DFT (r2SCAN) predicts that Gd1 O6 Y3 (space group C2) has a bulk modulus of 147 GPa. DFT (r2SCAN) gives Pd2 Rh1 Y8 (space group C2/m) a bulk modulus of 59 GPa. DFT (r2SCAN) predicts that Au1 Nb14 Ta1 (space group P4/mmm) has a bulk modulus of 182 GPa. DFT (r2SCAN) predicts that La1 Si1 V1 (space group P4/nmm) has a bulk modulus of 54 GPa. DFT (r2SCAN) predicts that Hf1 O8 Si2 Zr1 (space group I-4m2) has a bulk modulus of 232 GPa. DFT (r2SCAN) predicts that AgGa5Al6 (space group C2/m) has a bulk modulus of 77 GPa. DFT (r2SCAN) gives Ag1 Au2 Ba1 Ga1 (space group I-4m2) a bulk modulus of 66 GPa. r2SCAN+U predicts that NiScAlO4 (space group Imma) has a bulk modulus of 201 GPa. DFT (r2SCAN) predicts that Ca1 La5 S8 (space group I-4) has a bulk modulus of 72 GPa. DFT (r2SCAN) predicts that Al2 Au1 Pd8 (space group C2/m) has a bulk modulus of 171 GPa. DFT (r2SCAN) gives MnPt4 (space group C2/m) a bulk modulus of 233 GPa. r2SCAN+U predicts that CoTe6O13 (space group P-1) has a bulk modulus of 48 GPa. DFT (r2SCAN) gives Al2 Ga3 P3 S3 (space group Pmm2) a bulk modulus of 59 GPa. DFT (r2SCAN) gives Sc2Pd4Zn3 (space group C2/m) a bulk modulus of 132 GPa. DFT (r2SCAN) gives Ca2 Ga1 Ge4 Ni3 (space group P-4m2) a bulk modulus of 99 GPa. r2SCAN+U predicts that B5 Gd1 Ni1 O10 (space group P2_1/c) has a bulk modulus of 169 GPa. DFT (r2SCAN) predicts that CuAgIn4 (space group I4/mcm) has a bulk modulus of 67 GPa. DFT (r2SCAN) predicts that La1 Ni4 Sn2 Y1 (space group P-6m2) has a bulk modulus of 82 GPa. DFT (r2SCAN) gives Al5 Au1 Ni4 (space group P4/mmm) a bulk modulus of 169 GPa. DFT (r2SCAN) predicts that N4 Ta1 Zr4 (space group I4/m) has a bulk modulus of 244 GPa. r2SCAN+U gives Ba2 Ga1 Mo1 O6 (space group I4/mmm) a bulk modulus of 163 GPa. DFT (r2SCAN) predicts that Ba1 Mg2 Zn9 (space group R-3m) has a bulk modulus of 65 GPa. DFT (r2SCAN) predicts that Al2 Dy1 Si2 (space group P-3m1) has a bulk modulus of 85 GPa. DFT (r2SCAN) gives Rh3 Ti2 Zr1 (space group P4/mmm) a bulk modulus of 188 GPa.